First-principles data

CoSi in P213, Rh on Si's site by PBEsol (remark: not checked against measurements; it's magnetic in only some functionals) → E_f − E_f,min for Rh sites, Co-rich limit bounded by zero native defect formation energy 0.33 eV, E_f − E_f,min for Rh sites, Si-rich limit bounded by zero native defect formation energy 4.41 eV, formation energy relative to the most stable Rh site, at the midpoint of the chemical potential range 2.37 eV